DFT results

[HSE06 ΔSCF on r2SCAN+rVV10 geometries] a-SiO2 (4.1 OH/nm²), C atom (in a molecule with no bond to the surface; bonded to 3 H and Si; one of 3 alike) of intact adsorbed SiMe3(OMe), surface concentration Γ = 0.69 nm⁻² (remark: not checked against measurements; one small patch, and a learned potential made the glass; the surface is metastable, as it has a lower form): core-level C 1s binding-energy shift (relative to C bonded to 3 H and Si in gaseous SiMe3(OMe)) = -0.42 eV